First-principles data

When the etch step (*Si)(*SiH)2Si• + CH3F(g) → (*Si)(*SiH)2SiF + CH3(g) (the dangling bond taking F from CH3F) on Si(110), with one H on each top Si atom (1.25 nm² cell) is calculated with r2SCAN+rVV10, the Si-F distance at the transition state (a bond that the reaction forms) is 2.03 Å, the fluorine–carbon separation in the transition state for the bond that breaks is 1.67 Å and the transition-state imaginary frequency ν‡ (lower limit) is 719 cm^-1.

We ran r2SCAN+rVV10 on the etch step (*C)3Si• + CF4(g) → (*C)3SiF + CF3(g) (the dangling bond taking F from CF4) on 4H-SiC(0001) surface with each topmost Si atom terminated by one H atom (simulation box with 0.98 nm² in-plane area) (remark: on the hexagonally stacked one of this polytype's two terraces) and found that its Si-F distance at the transition state (a bond that the reaction forms) is 2.13 Å, its fluorine–carbon separation in the transition state for the bond that breaks is 1.65 Å and its transition-state imaginary frequency ν‡ (lower limit) is 687 cm^-1.